crystal, system, method, W-C bond length to the leaving ligand in the reactant [Å], summed Wiberg-Mayer bond order to the departing ligand, reciprocal of the compliance constant of the bond that breaks [N/m], Bader fragment charge of the leaving ligand before dissociation [e], De (frozen fragment geometries) [kJ/mol]
gas-phase reaction W(C2Me2)(CO)5 → W(C2Me2)(CO)4 + CO, C2Me2: 2-butyne, PBE0-D3(BJ), 2.039, 0.84, 240, -0.29, 208